Computed values

With v2-sregTM, we obtain for Ni<sub>2</sub>SSe<sub>2</sub> (R-3m, No. 166) (at 6 GPa) a density of states within about 0.2 eV of the Fermi level of 0.599 states/eV per atom.
With DFT (PBEsol), we obtain for KCN<sub>5</sub>O<sub>2</sub> (Cc, No. 9) (biaxial ε<sub>∥</sub> = -1%, (001) plane) an energy relative to the unstrained cell of 0.388 meV/atom and a mean in-plane stress, positive in tension of -0.221 GPa.